Simulation summary

Compound  Symmetry  Case  Method  Result
monoclinic K4TlInCl6  #12  ε_biax = +1.5% in the (010) plane  HSE06 hybrid DFT  first-shell Cl bond distance (max.) 3.253 Å; perpendicular strain ε_⊥ along the (010) normal -1.268 %
AlSeCl  Pmmn  at 1.5 GPa  HSE06+D3  first-shell Cl bond distance (max.) 2.345 Å; change in cell volume -5.743 %